Computed values

formula	space group	system	functional	remark	formation energy [eV]
tetragonal B4C2La	P4/mmm	neutral boron vacancy defect (v_B), 28-site supercell, all Δμ = 0 relative to the elemental phases	DFT (LDA)	-	-0.65
hcp Hf	-	neutral hydrogen interstitial defect (H_i), 36-site supercell, all Δμ = 0 relative to the elemental phases	DFT-PBE	doubtful: it includes the strain energy of another functional's geometry	-0.25